1. pristine RuAl(110), Cl atom (in Cl4Mo; bonded to Mo, and to Al of the surface) of reacted MoCl5 (split into Cl4Mo (on Al and Ru) and Cl (on Al and Ru)), adsorbate coverage of 1.00 per nm²: RPBE ΔSCF on r²SCAN+rVV10 geometries (remark: not checked against measurements; other products may be lower) Cl 2p3/2 core-level shift (CLS) from Cl bound to H in gas-phase HCl after conversion to the vacuum scale by adding the adsorbate-free surface's work function -4.16 eV
2. Ru(0001)-p(2×2)-O (θ = 1/4, hcp sites), Cl atom (in Cl3Ti; bonded to Ti) of the adsorbed product of the step TiCl4 → TiCl3* + Cl*, adsorbate coverage of 0.99 per nm²: RPBE ΔSCF on r²SCAN+rVV10 geometries (remark: not checked against measurements; the product may have lower forms) Cl 2p3/2 core-level shift (CLS) from Cl bound to Ti in gas-phase TiCl₄ after conversion to the vacuum scale by adding the adsorbate-free surface's work function -2.75 eV
3. F-terminated amorphous Al₂O₃ (7.2 F nm⁻²), Cl atom (bonded to 2 Al of the surface) of reacted HfCl4 (split into Cl3Hf (on F and O) and Cl (on Al)), adsorbate coverage of 0.90 per nm²: HSE06 ΔSCF on r²SCAN+rVV10 geometries (remark: not checked against measurements; one small patch, and a learned potential made the glass; the surface is metastable, as it has a lower form; other products may be lower) Cl 2p3/2 XPS chemical shift referenced to the Cl atom bonded to Hf in the free HfCl₄ molecule -0.35 eV
4. clean NiSi(010) surface (indexed in Pnma with b as the shortest axis), Cl atom (bonded to Mo) of intact adsorbed MoCl5, adsorbate coverage of 0.89 per nm²: RPBE ΔSCF on r²SCAN+rVV10 geometries (remark: not checked against measurements; the thin slab distorts; the surface is metastable, as it has a lower form; partly dissociated, with a bond stretched by over 18%; at best metastable, as a reacted form is lower; a charge-transfer final state, so the main line may lie higher) Cl 2p3/2 core-level shift (CLS) from Cl bound to H in gas-phase HCl after conversion to the vacuum scale by adding the adsorbate-free surface's work function -5.21 eV
5. adsorbate-free Si(100) with buckled Si-Si dimers in a p(2×2) arrangement, Cl atom (bonded to Si of the surface; one of 2 alike) of reacted WOCl4 (split into Cl2OW (on Si) and 2 × Cl (on Si)), adsorbate coverage of 0.85 per nm²: r²SCAN ΔSCF on r²SCAN+rVV10 geometries (remark: not checked against measurements; other products may be lower) Cl 2p3/2 XPS chemical shift referenced to the Cl atom bonded to W in the free WOCl₄ molecule -1.96 eV, Cl 2p3/2 CLS in the initial-state approximation, relative to Cl bonded to W in isolated WOCl₄ molecules -0.50 eV, final-state effect on the Cl 2p3/2 core-electron binding energy shift from Cl bonded to W in gaseous WOCl₄ -1.46 eV
6. hydroxylated monoclinic HfO2(-111), with 2.3 terminal OH and 2.3 bridging OH per nm², Cl atom (bonded to Hf of the surface; accepting an H bond from O) of reacted ZrCl4 (split into Cl3Zr (on Hf and O) and Cl (on Hf)), coverage 0.76 per nm²: HSE06 ΔSCF on r²SCAN+rVV10 geometries (remark: not checked against measurements; other products may be lower) Cl 2p3/2 XPS chemical shift referenced to the Cl atom bonded to Zr in the free ZrCl₄ molecule -3.46 eV
7. SiO₂(101) (α-cristobalite, single SiOH: 4.9 nm⁻²), Cl atom (in Cl5Si2; bonded to Si; one of 5 alike) of the adsorbed product of the step O-H* + Si2Cl6 → O-Si(SiCl3)Cl2* + HCl (SiCl3 = trichlorosilyl), adsorbate coverage of 0.61 per nm²: PBEsol ΔSCF on r²SCAN+rVV10 geometries (remark: not checked against measurements; the product may have lower forms) Cl 2p3/2 XPS chemical shift referenced to the Cl atom bonded to Si in the free Si₂Cl₆ molecule -0.45 eV
8. pristine tungsten (110) substrate, Cl atom (in Cl2MoO; bonded to Mo, and to 2 W of the surface) of the adsorbed product of the step MoO2Cl2 → MoOCl2* + O*, adsorbate coverage of 0.88 per nm²: r²SCAN ΔSCF on r²SCAN+rVV10 geometries (remark: not checked against measurements; the product may have lower forms) Cl 2p3/2 core-level shift (CLS) from Cl bound to Mo in gas-phase MoO₂Cl₂ after conversion to the vacuum scale by adding the adsorbate-free surface's work function -2.66 eV, ΔBE_initial(Cl 2p3/2) vs. Cl bonded to Mo in MoO₂Cl₂(g), with Φ of the adsorbate-free surface added 0.31 eV, electronic relaxation part of the work-function-corrected chlorine 2p3/2 XPS shift vs. Cl attached to Mo in MoO₂Cl₂ vapour (Φ of the adsorbate-free surface added) -2.97 eV
9. Ir(111), with a quarter layer of O in fcc hollows (2×2), Cl atom (in Cl4Ta; bonded to Ta, and to Ir of the surface; Cl-Ta 2.56 Å, Cl-surface Ir 2.40 Å; one of 2 alike) of reacted TaCl5 (split into Cl4Ta (on Ir and O) and Cl (on Ir)), coverage 0.98 per nm²: PBEsol ΔSCF on r²SCAN+rVV10 geometries (remark: not checked against measurements; other products may be lower) shift in chlorine 2p3/2 binding energy, referred to the vacuum level by adding the adsorbate-free surface's work function, from the average for nonequivalent Ta-bonded Cl atoms in TaCl₅ vapor -2.06 eV
10. bare Rh(111), Cl atom (bonded to 3 Rh of the surface) of reacted SiCl2 (split into ClSi (on Rh) and Cl (on Rh)), coverage 1.01 per nm²: r²SCAN ΔSCF on r²SCAN+rVV10 geometries (remark: not checked against measurements; other products may be lower) Cl 2p3/2 core-level shift (CLS) from Cl bound to Si in gas-phase SiCl₂ after conversion to the vacuum scale by adding the adsorbate-free surface's work function -2.39 eV, ΔBE_initial(Cl 2p3/2) vs. Cl bonded to Si in SiCl₂(g), with Φ of the adsorbate-free surface added 0.97 eV, electronic relaxation part of the work-function-corrected chlorine 2p3/2 XPS shift vs. Cl attached to Si in SiCl₂ vapour (Φ of the adsorbate-free surface added) -3.36 eV
11. ZnO(101̄0) (wurtzite, clean surface), Cl atom (in Cl3Hf; bonded to Hf, and to Zn of the surface; one of 2 alike) of the adsorbed product of the step HfCl4 → HfCl3* + Cl*, adsorbate coverage of 0.75 per nm²: r²SCAN ΔSCF on r²SCAN+rVV10 geometries (remark: not checked against measurements; the product may have lower forms) Cl 2p3/2 XPS chemical shift referenced to the Cl atom bonded to Hf in the free HfCl₄ molecule -1.59 eV, Cl 2p3/2 CLS in the initial-state approximation, relative to Cl bonded to Hf in isolated HfCl₄ molecules -0.29 eV, final-state effect on the Cl 2p3/2 core-electron binding energy shift from Cl bonded to Hf in gaseous HfCl₄ -1.30 eV
12. adsorbate-free (111) surface of CoSi₂ with Si/Co/Si as its top three atomic layers, Cl atom (in BCl2; bonded to B) of reacted BCl3 (split into BCl2 (on Co and Si) and Cl (on Co and Si)), adsorbate coverage of 0.91 per nm²: PBEsol ΔSCF on r²SCAN+rVV10 geometries (remark: not checked against measurements; other products may be lower) Cl 2p3/2 core-level shift (CLS) from Cl bound to B in gas-phase BCl₃ after conversion to the vacuum scale by adding the adsorbate-free surface's work function -2.60 eV
13. hydroxylated monoclinic ZrO2(-111), with 4.5 bridging OH per nm², Cl atom (in ClMoO2; bonded to Mo) of the adsorbed product of the step O-H* + MoO2Cl2 → O-MoO2Cl* + HCl, coverage 0.75 per nm²: HSE06 ΔSCF on r²SCAN+rVV10 geometries (remark: not checked against measurements; the product may have lower forms) Cl 2p3/2 XPS chemical shift referenced to the Cl atom bonded to Mo in the free MoO₂Cl₂ molecule -2.61 eV
14. pristine molybdenum (110) substrate, Cl atom (bonded to 3 Mo of the surface; one of 2 alike) of the adsorbed product of the step SiH2Cl* → SiH2* + Cl* (earlier: SiH2Cl2 dissociates at its bond to Cl), adsorbate coverage of 0.89 per nm²: PBEsol ΔSCF on r²SCAN+rVV10 geometries (remark: not checked against measurements; the product may have lower forms) Cl 2p3/2 core-level shift (CLS) from Cl bound to Si in gas-phase SiH₂Cl₂ after conversion to the vacuum scale by adding the adsorbate-free surface's work function -2.29 eV
15. InGaZnO₄ (amorphous, bare surface), Cl atom (bonded to B, and to Zn of the surface) of intact adsorbed BCl3, adsorbate coverage of 0.86 per nm²: PBEsol ΔSCF on r²SCAN+rVV10 geometries (remark: not checked against measurements; one small patch, and a learned potential made the glass; partly dissociated, with a bond stretched by over 18%; at best metastable, as a reacted form is lower) Cl 2p3/2 XPS chemical shift referenced to the Cl atom bonded to B in the free BCl₃ molecule -1.81 eV